Calculated properties

isotropic Eliashberg theory in PBEsol gives tetragonal Sr2Ba (No. 139) a superconducting temperature by isotropic Eliashberg theory of 0.0 K. isotropic Eliashberg theory in PBEsol gives hexagonal Tc3ReSc2 (No. 194) a superconducting temperature by isotropic Eliashberg theory of 13.0 K. isotropic Eliashberg theory in PBEsol predicts that hexagonal BeHfB (No. 187) has a superconducting temperature by isotropic Eliashberg theory of 0.2 K. isotropic Eliashberg theory in PBEsol gives tetragonal Nb2Zr (No. 139) a superconducting temperature by isotropic Eliashberg theory of 15.6 K. As measured, Nb2Zr (Im-3m) has a superconducting temperature of 10.8 K.